Crystal  Symmetry  Functional  Result
Al2Br8CsIn  #148  r2SCAN+rVV10  electron density-of-states effective mass 0.51 m₀; CB effective density of states at 300 K 9.2e+18 cm⁻³; spacing of the two lowest CBs 0.58 eV; m_h* 4.4 m₀; m_dh* 11 m₀; N_V (300 K) 9.3e+20 cm⁻³
Ba2IrLaO6  #148  DFT (r2SCAN)  number of 5d electrons per iridium atom in filled states 6.2; band center ε_5d − E_F of occupied Ir states -4.60 eV; number of 2p electrons per oxygen atom in filled states 4.9; band center ε_2p − E_F of occupied O states -3.44 eV
CdGeO3 perovskite  -  DFT (r2SCAN)  splitting of the top two valence bands 0.03 eV
O16Pb7Sr2  #148  r2SCAN shifted to the HSE06 gap  n_o(589 nm) 2.54; refractive index at 589 nm for light polarized along c 2.69
ScIr2  P63/mmc  DFT (r2SCAN)  ⟨ε_2^inter⟩ (800–2500 nm) 60
Sc8C3S4F  R-3m  DFT (r2SCAN)  λ_dip (reflectance) 740 nm; reflectance at the dip 18 %
NiO4V  #8  r2SCAN+U  N_V (300 K) 1.6e+20 cm⁻³; splitting between the top valence band and the next same-spin band 0.18 eV; magnitude of the VBM offset between spin channels 0.08 eV
BaMgZn2F8  P-1  r2SCAN + SOC  energy separation of the spin-split valence bands 0.00 meV; valence-band spin-splitting coefficient α 0.00 eV Å; conduction-band spin splitting Δ_c 0.00 meV; CB spin-splitting coefficient α 0.00 eV Å